[r2SCAN] Ga2GeO5 in C2/c: calculated Eg^dir = 3.38 eV
[vdW-DF-cx] gallium(II) selenide (GaSe) in C2: calculated Eg^dir = 0.45 eV [experiment: GaSe (phase not stated): smallest direct gap = 2.0 eV (single crystal, 298 K, E0 reflection peak at zone centre, same for both polarizations)]